Al4Pt3Co (space group R3) (external pressure of 6 GPa) was studied in HSE06, where its density of states within about 0.2 eV of the Fermi level equals 0.425 states/eV per atom.
Within PET-MAD-S 1.6 (machine-learned potential), Zn2Sc (space group Fd-3m) is found to have a bulk modulus of 75 GPa.